Simulation summary

PBEsol gives the (11-20) surface of Sr2Ag6In (P-3m1) (12.3 Å film) an E<sub>vac</sub> − E<sub>F</sub> of 3.80 eV.

r²SCAN predicts that a neutral F monovacancy in matlockite-type BaFCl (24-atom cell) has a calculated largest eigenvalue gap in the neighborhood of the Fermi level of 4.504 eV and a calculated energy of the lowest unoccupied state relative to the highest occupied state of 0.909 eV.

SevenNet-0 (machine-learned potential) gives an Al atom occupying a Mg lattice site in MgPd<sub>2</sub>Ga intermetallic (Fm-3m) (1 in 8) a substitution energy E<sub>sub</sub> of -0.30 eV.

r²SCAN predicts that tantalum gallium carbide (Ta<sub>3</sub>GaC) (Cmcm) has an electronic density of states near the Fermi level (within about 0.4 eV) of 0.351 states/eV per atom.

WC gives the (10-10) facet of rubidium nickel bromide (RbNiBr<sub>3</sub>) (P6<sub>3</sub>/mmc) (18.8 Å film) (remark: not the ground state) a magnetization M of 0.40 μB per atom.

LDA predicts that neutral antisite Tl on the Bi sublattice (site 2 of 3) in Cs<sub>4</sub>TlBi<sub>3</sub> intermetallic (Pmm2) (32-atom cell) has an electronic density of states near the Fermi level (within about 0.4 eV) of 0.478 states/eV per atom.

HSE06 predicts that radium palladium oxide (RaPdO<sub>2</sub>) (Cmcm) has a calculated largest eigenvalue gap in the neighborhood of the Fermi level of 2.542 eV and a calculated energy of the lowest unoccupied state relative to the highest occupied state of 2.542 eV.

PBEsol predicts that the (11-20) facet of magnesium scandium oxide (MgSc<sub>2</sub>O) (R3m) (8.0 Å film) has an E<sub>vac</sub> − E<sub>F</sub> of 3.25 eV.

optB86b-vdW predicts that potassium hafnium fluoride (K<sub>2</sub>HfF<sub>6</sub>) (P-62m) has an electron effective mass m* of 0.64 m_0.

PBEsol predicts that an atomically thin sheet of Bi<sub>2</sub>O<sub>2</sub>BrI (remark: doubtful) has an ionization potential (IP) of 6.44 eV.

r²SCAN predicts that iridium silicide (Ir<sub>2</sub>Si) (Pnma) has a length of lattice vector a of 5.283 angstrom, a lattice parameter b of 3.984 angstrom and a length of lattice vector c of 7.668 angstrom.

SCAN predicts that MgAgInSe2S (Cm) has an electron effective mass m* of 0.14 m_0.

SevenNet-0 (machine-learned potential) gives PdFe<sub>5</sub>Pt intermetallic (Cm) a G<sub>H</sub> of 54.79 GPa, a polycrystalline Young's modulus (Hill) of 147.5 GPa, a Γ-point frequency of the computational cell's topmost phonon branch of 263.4 cm^-1, a VRH Poisson's ratio of 0.346, a polycrystalline longitudinal sound velocity of 4.650 km/s and a transverse sound velocity v<sub>t</sub> of the polycrystalline aggregate of 2.254 km/s.

HSE06 predicts that the (010) facet of tin mercury selenide (Sn<sub>5</sub>HgSe<sub>6</sub>) (C2/m) (18.8 Å film) (remark: doubtful: this k-mesh is coarse for a metal) has an E<sub>vac</sub> − E<sub>F</sub> of 4.48 eV.

MACE-MPA-0 (machine-learned potential) gives the (10-10) surface of RhCoPt2 (R-3m) (7.8 Å film) a specific surface energy of 2.00 J/m^2.

MACE-MPA-0 (machine-learned potential) gives La<sub>2</sub>PtPd<sub>2</sub> intermetallic (Immm) a formation energy of -0.93 eV/atom.

PBEsol gives Ni<sub>5</sub>Al<sub>3</sub> intermetallic (Cmmm) a cell volume per atom of 11.3 Å^3/atom.

PBEsol predicts that Nb<sub>4</sub>Pd<sub>4</sub>Si<sub>3</sub>Ge (Pm) has a formation energy of -0.71 eV/atom.

LDA predicts that a neutral O vacancy (2-fold site) in MgSn2O3 (Pmmn) (24-atom cell) has a net spin magnetisation per cell of 0.000 μ_B and a largest local magnetic moment (spin contribution) of 0.000 μ_B.

r2SCAN+rVV10 predicts that the (100) facet of hafnium nickel germanide (HfNiGe<sub>2</sub>) (Pmn2<sub>1</sub>) (3.9 Å film) has an E<sub>vac</sub> − E<sub>F</sub> of 5.01 eV.

HSE06@PBE gives In3Ga3Se4Te2 (Cm) a calculated VBM–CBM gap of 1.11 eV.

r²SCAN gives an Au atom occupying a Mg lattice site (site 2 of 2) in magnesium cadmium mercury sulfide (Mg<sub>2</sub>Cd<sub>2</sub>HgS<sub>5</sub>) (P1) (1 in 6) a length of lattice vector a of 4.149 angstrom, a lattice parameter b of 5.695 angstrom, a length of lattice vector c of 10.86 angstrom, a ⟨d⟩ from the doped site to its 4 NNs of 2.501 angstrom and a lattice volume change on a per-atom basis of -0.183 %.

rVV10 gives BaSe<sub>2</sub>O<sub>5</sub> (C2/c) an orientationally averaged effective hole mass (harmonic average) of 1.505 m_0, a G<sub>H</sub> of 18.15 GPa, a polycrystalline Young's modulus (Hill) of 45.86 GPa and a VRH Poisson's ratio of 0.264.

HSE06 gives V substituting for Hg (site 2 of 4) in Hg8STe7 (Fmm2) (1 in 16) (remark: doubtful: the moment doesn't fit the electron count, so bands are partly filled on this k-mesh) a net spin magnetisation per cell of 2 μ_B and a largest local magnetic moment (spin contribution) of 2.226 μ_B.